{"compound": "an isolated pair of neutral H and Fe atoms", "system": "lowest electronic state found, classical scattering by the repulsive part of the potential, by centre-of-mass energy", "method": "scalar-relativistic MP2", "remark": "not checked against measurements; less sure, as one determinant describes the pair poorly", "cross section for momentum transfer at an energy of 100 eV [Å²]": 0.739, "cross section for momentum transfer at an energy of 300 eV [Å²]": 0.347, "cross section for momentum transfer at an energy of 1000 eV [Å²]": 0.121, "cross section for momentum transfer at an energy of 3000 eV [Å²]": 0.0346}
{"compound": "isolated neutral H–Y diatomic system", "system": "lowest-energy state found, classical scattering from the repulsive branch, as a function of c.m. collision energy", "method": "scalar-relativistic Hartree-Fock", "remark": "not checked against measurements", "cross section for momentum transfer at an energy of 100 eV [Å²]": 1.12, "cross section for momentum transfer at an energy of 300 eV [Å²]": 0.496, "cross section for momentum transfer at an energy of 1000 eV [Å²]": 0.161, "cross section for momentum transfer at an energy of 3000 eV [Å²]": 0.0507}
{"compound": "isolated neutral Mn–Ta diatomic system", "system": "lowest-energy state found, classical scattering from the repulsive branch, as a function of c.m. collision energy", "method": "scalar-relativistic ωB97M-V", "remark": "not checked against measurements", "cross section for momentum transfer at an energy of 100 eV [Å²]": 3.78, "cross section for momentum transfer at an energy of 300 eV [Å²]": 2.54, "cross section for momentum transfer at an energy of 1000 eV [Å²]": 1.50, "cross section for momentum transfer at an energy of 3000 eV [Å²]": 0.831}
{"compound": "isolated neutral Kr–Cd diatomic system", "system": "lowest-energy state found, classical scattering from the repulsive branch, as a function of c.m. collision energy", "method": "scalar-relativistic Hartree-Fock", "remark": "not checked against measurements", "cross section for momentum transfer at an energy of 100 eV [Å²]": 4.99, "cross section for momentum transfer at an energy of 300 eV [Å²]": 3.11, "cross section for momentum transfer at an energy of 1000 eV [Å²]": 1.75, "cross section for momentum transfer at an energy of 3000 eV [Å²]": 0.909}
{"compound": "isolated neutral Na–Y diatomic system", "system": "lowest-energy state found, classical scattering from the repulsive branch, as a function of c.m. collision energy", "method": "scalar-relativistic ωB97M-V", "remark": "not checked against measurements", "cross section for momentum transfer at an energy of 100 eV [Å²]": 3.47, "cross section for momentum transfer at an energy of 300 eV [Å²]": 1.90, "cross section for momentum transfer at an energy of 1000 eV [Å²]": 0.942, "cross section for momentum transfer at an energy of 3000 eV [Å²]": 0.429}
{"compound": "isolated neutral Br–Kr diatomic system", "system": "lowest-energy state found, classical scattering from the repulsive branch, as a function of c.m. collision energy", "method": "scalar-relativistic Hartree-Fock", "remark": "not checked against measurements", "cross section for momentum transfer at an energy of 100 eV [Å²]": 4.82, "cross section for momentum transfer at an energy of 300 eV [Å²]": 2.86, "cross section for momentum transfer at an energy of 1000 eV [Å²]": 1.48, "cross section for momentum transfer at an energy of 3000 eV [Å²]": 0.777}
{"compound": "isolated neutral Ti–Ir diatomic system", "system": "lowest-energy state found, classical scattering from the repulsive branch, as a function of c.m. collision energy", "method": "scalar-relativistic r2SCAN", "remark": "not checked against measurements", "cross section for momentum transfer at an energy of 100 eV [Å²]": 3.96, "cross section for momentum transfer at an energy of 300 eV [Å²]": 2.63, "cross section for momentum transfer at an energy of 1000 eV [Å²]": 1.53, "cross section for momentum transfer at an energy of 3000 eV [Å²]": 0.824}
{"compound": "isolated neutral Al–K diatomic system", "system": "lowest-energy state found, classical scattering from the repulsive branch, as a function of c.m. collision energy", "method": "scalar-relativistic PBE0", "remark": "not checked against measurements", "cross section for momentum transfer at an energy of 100 eV [Å²]": 3.36, "cross section for momentum transfer at an energy of 300 eV [Å²]": 1.72, "cross section for momentum transfer at an energy of 1000 eV [Å²]": 0.748, "cross section for momentum transfer at an energy of 3000 eV [Å²]": 0.315}
{"compound": "isolated neutral H–Lu diatomic system", "system": "lowest-energy state found, classical scattering from the repulsive branch, as a function of c.m. collision energy", "method": "scalar-relativistic PBE0", "remark": "not checked against measurements", "cross section for momentum transfer at an energy of 100 eV [Å²]": 1.16, "cross section for momentum transfer at an energy of 300 eV [Å²]": 0.563, "cross section for momentum transfer at an energy of 1000 eV [Å²]": 0.220, "cross section for momentum transfer at an energy of 3000 eV [Å²]": 0.0815}
{"compound": "an isolated pair of neutral La and Tl atoms", "system": "lowest electronic state found, classical scattering by the repulsive part of the potential, by centre-of-mass energy", "method": "scalar-relativistic r2SCAN", "remark": "not checked against measurements", "cross section for momentum transfer at an energy of 100 eV [Å²]": 6.22, "cross section for momentum transfer at an energy of 300 eV [Å²]": 4.00, "cross section for momentum transfer at an energy of 1000 eV [Å²]": 2.34, "cross section for momentum transfer at an energy of 3000 eV [Å²]": 1.31}
{"compound": "isolated neutral Ne–Au diatomic system", "system": "lowest-energy state found, classical scattering from the repulsive branch, as a function of c.m. collision energy", "method": "scalar-relativistic MP2", "remark": "not checked against measurements", "cross section for momentum transfer at an energy of 100 eV [Å²]": 3.54, "cross section for momentum transfer at an energy of 300 eV [Å²]": 2.14, "cross section for momentum transfer at an energy of 1000 eV [Å²]": 1.11, "cross section for momentum transfer at an energy of 3000 eV [Å²]": 0.548}
{"compound": "isolated neutral B–Mo diatomic system", "system": "lowest-energy state found, classical scattering from the repulsive branch, as a function of c.m. collision energy", "method": "scalar-relativistic PBE0", "remark": "not checked against measurements", "cross section for momentum transfer at an energy of 100 eV [Å²]": 2.34, "cross section for momentum transfer at an energy of 300 eV [Å²]": 1.34, "cross section for momentum transfer at an energy of 1000 eV [Å²]": 0.609, "cross section for momentum transfer at an energy of 3000 eV [Å²]": 0.260}
{"compound": "an isolated pair of neutral P and Nb atoms", "system": "lowest electronic state found, classical scattering by the repulsive part of the potential, by centre-of-mass energy", "method": "scalar-relativistic ωB97M-V", "remark": "not checked against measurements", "cross section for momentum transfer at an energy of 100 eV [Å²]": 3.83, "cross section for momentum transfer at an energy of 300 eV [Å²]": 2.32, "cross section for momentum transfer at an energy of 1000 eV [Å²]": 1.13, "cross section for momentum transfer at an energy of 3000 eV [Å²]": 0.541}
{"compound": "isolated neutral Te–Tl diatomic system", "system": "lowest-energy state found, classical scattering from the repulsive branch, as a function of c.m. collision energy", "method": "scalar-relativistic PBE0", "remark": "not checked against measurements", "cross section for momentum transfer at an energy of 100 eV [Å²]": 5.96, "cross section for momentum transfer at an energy of 300 eV [Å²]": 3.96, "cross section for momentum transfer at an energy of 1000 eV [Å²]": 2.32, "cross section for momentum transfer at an energy of 3000 eV [Å²]": 1.29}
{"compound": "isolated neutral Be–Fe diatomic system", "system": "lowest-energy state found, classical scattering from the repulsive branch, as a function of c.m. collision energy", "method": "scalar-relativistic PBE0", "remark": "not checked against measurements", "cross section for momentum transfer at an energy of 100 eV [Å²]": 1.63, "cross section for momentum transfer at an energy of 300 eV [Å²]": 0.878, "cross section for momentum transfer at an energy of 1000 eV [Å²]": 0.366, "cross section for momentum transfer at an energy of 3000 eV [Å²]": 0.145}
{"compound": "an isolated pair of neutral Tc and I atoms", "system": "lowest electronic state found, classical scattering by the repulsive part of the potential, by centre-of-mass energy", "method": "scalar-relativistic PBE0", "remark": "not checked against measurements", "cross section for momentum transfer at an energy of 100 eV [Å²]": 5.55, "cross section for momentum transfer at an energy of 300 eV [Å²]": 3.54, "cross section for momentum transfer at an energy of 1000 eV [Å²]": 1.95, "cross section for momentum transfer at an energy of 3000 eV [Å²]": 1.06}
{"compound": "isolated neutral As–Se diatomic system", "system": "lowest-energy state found, classical scattering from the repulsive branch, as a function of c.m. collision energy", "method": "scalar-relativistic r2SCAN", "remark": "not checked against measurements", "cross section for momentum transfer at an energy of 100 eV [Å²]": 4.06, "cross section for momentum transfer at an energy of 300 eV [Å²]": 2.50, "cross section for momentum transfer at an energy of 1000 eV [Å²]": 1.39, "cross section for momentum transfer at an energy of 3000 eV [Å²]": 0.723}
{"compound": "isolated neutral Fe–Se diatomic system", "system": "lowest-energy state found, classical scattering from the repulsive branch, as a function of c.m. collision energy", "method": "scalar-relativistic LDA", "remark": "not checked against measurements", "cross section for momentum transfer at an energy of 100 eV [Å²]": 3.60, "cross section for momentum transfer at an energy of 300 eV [Å²]": 2.30, "cross section for momentum transfer at an energy of 1000 eV [Å²]": 1.23, "cross section for momentum transfer at an energy of 3000 eV [Å²]": 0.619}
{"compound": "an isolated pair of neutral Ge and Kr atoms", "system": "lowest electronic state found, classical scattering by the repulsive part of the potential, by centre-of-mass energy", "method": "scalar-relativistic LDA", "remark": "not checked against measurements", "cross section for momentum transfer at an energy of 100 eV [Å²]": 4.27, "cross section for momentum transfer at an energy of 300 eV [Å²]": 2.56, "cross section for momentum transfer at an energy of 1000 eV [Å²]": 1.40, "cross section for momentum transfer at an energy of 3000 eV [Å²]": 0.734}
{"compound": "isolated neutral Mo–Hf diatomic system", "system": "lowest-energy state found, classical scattering from the repulsive branch, as a function of c.m. collision energy", "method": "scalar-relativistic LDA", "remark": "not checked against measurements", "cross section for momentum transfer at an energy of 100 eV [Å²]": 4.57, "cross section for momentum transfer at an energy of 300 eV [Å²]": 3.12, "cross section for momentum transfer at an energy of 1000 eV [Å²]": 1.86, "cross section for momentum transfer at an energy of 3000 eV [Å²]": 1.05}
{"compound": "isolated neutral Zn–Tl diatomic system", "system": "lowest-energy state found, classical scattering from the repulsive branch, as a function of c.m. collision energy", "method": "scalar-relativistic ωB97M-V", "remark": "not checked against measurements", "cross section for momentum transfer at an energy of 100 eV [Å²]": 4.82, "cross section for momentum transfer at an energy of 300 eV [Å²]": 3.11, "cross section for momentum transfer at an energy of 1000 eV [Å²]": 1.74, "cross section for momentum transfer at an energy of 3000 eV [Å²]": 0.966}
{"compound": "an isolated pair of neutral H and Ne atoms", "system": "lowest electronic state found, classical scattering by the repulsive part of the potential, by centre-of-mass energy", "method": "scalar-relativistic MP2", "remark": "not checked against measurements", "cross section for momentum transfer at an energy of 100 eV [Å²]": 0.406, "cross section for momentum transfer at an energy of 300 eV [Å²]": 0.170, "cross section for momentum transfer at an energy of 1000 eV [Å²]": 0.0476}
{"compound": "isolated neutral Cr–Rh diatomic system", "system": "lowest-energy state found, classical scattering from the repulsive branch, as a function of c.m. collision energy", "method": "scalar-relativistic CCSD(T)", "remark": "not checked against measurements; less sure, as one determinant describes the pair poorly", "cross section for momentum transfer at an energy of 100 eV [Å²]": 3.66, "cross section for momentum transfer at an energy of 300 eV [Å²]": 2.38, "cross section for momentum transfer at an energy of 1000 eV [Å²]": 1.36, "cross section for momentum transfer at an energy of 3000 eV [Å²]": 0.717}
{"compound": "isolated neutral Zr–Lu diatomic system", "system": "lowest-energy state found, classical scattering from the repulsive branch, as a function of c.m. collision energy", "method": "scalar-relativistic PBE0", "remark": "not checked against measurements", "cross section for momentum transfer at an energy of 100 eV [Å²]": 4.87, "cross section for momentum transfer at an energy of 300 eV [Å²]": 3.17, "cross section for momentum transfer at an energy of 1000 eV [Å²]": 1.83, "cross section for momentum transfer at an energy of 3000 eV [Å²]": 1.02}